DFT results

Formula, Space group, Case, Method, Energy of formation [eV]
AuMoV2, P4/mmm, "neutral Va_V defect, 32-atom host supercell, chemical potentials taken from the elemental phases", r2SCAN+D3(BJ)-ATM, 1.93